DFT results

With HSE06 with independent particles, at long wavelengths, we obtain for HfCaS₃ (Pnma) (wavelength: 248) a HSE06 independent-particle refractive index in the long-wavelength limit of 2.62 and a Δn(ω→0) (IPA on HSE06 bands) of 0.057.